DFT-r2SCAN gives EuPtSn (Pnma) a magnetic moment of 0.00 μ_B/atom.

DFT-r2SCAN predicts that Cs3BaF5 (#140) has a magnetic moment of 0.00 μ_B/atom.

DFT-r2SCAN gives SrSnN2 (#166) a magnetic moment of 0.00 μ_B/atom.

DFT-r2SCAN predicts that ScZr7Co16In8 (#107) has a magnetic moment of 0.00 μ_B/atom.